alpha-aluminum oxide, Ni interstitial, charge +2, spin 1, about S6 symmetry, nucleus: Ni with 6 O at 1.97 Å and 2 Al at 2.24 Å, part of the defect and with the most spin by r2SCAN on HSE06 geometries (remark: transition-metal guests' couplings missed their lab check; much of the isotropic part may be the PAW potential's error; the orbital term is left out, and may be large) -> ⁶¹Ni isotropic hyperfine coupling constant a$_{iso}$ 65.4 MHz
sinoite (disilicon dinitride oxide), Ni incorporated on the Si sublattice, charge 0, spin 2, about C1 symmetry, nucleus: Ni with 1 O at 1.77 Å and 3 N at 1.84 to 1.90 Å, part of the defect and with the most spin by r2SCAN on HSE06 geometries (remark: transition-metal guests' couplings missed their lab check; much of the isotropic part may be the PAW potential's error; the orbital term is left out, and may be large) -> ⁶¹Ni isotropic hyperfine coupling constant a$_{iso}$ 46.8 MHz
wurtzite zinc(II) oxide in P6$_3$mc, Ni incorporated on the Zn sublattice, charge 0, spin 1, about Cs symmetry, nucleus: Ni with 4 O at 1.96 to 1.99 Å, part of the defect and with the most spin by hybrid DFT (HSE06) (remark: transition-metal guests' couplings missed their lab check; much of the isotropic part may be the PAW potential's error; the orbital term is left out, and may be large) -> ⁶¹Ni isotropic hyperfine coupling constant a$_{iso}$ 59.7 MHz
rutile germania in P4$_2$/mnm, Ni incorporated on the Ge sublattice, charge -1, spin 1/2, about D2h symmetry, nucleus: Ni with 6 O at 1.88 to 2.00 Å, part of the defect and with the most spin by DD-PBE0 on HSE06 geometries (remark: transition-metal guests' couplings missed their lab check; much of the isotropic part may be the PAW potential's error; the orbital term is left out, and may be large) -> ⁶¹Ni isotropic hyperfine coupling constant a$_{iso}$ 56.2 MHz